We ran AM05 on Al8As7Sb (Cm) and found that its calculated maximum bandgap in the neighbourhood of the Fermi energy is 1.050 eV and its calculated HOMO-LUMO gap is 1.050 eV. When Zr-site Ag (Ag_{Zr}) in ZrTiTe4 (No. 10) (1 out of 4) is calculated with HSE, the average DOS within approximately ±0.4 eV of the Fermi level is 0.315 states/eV per atom.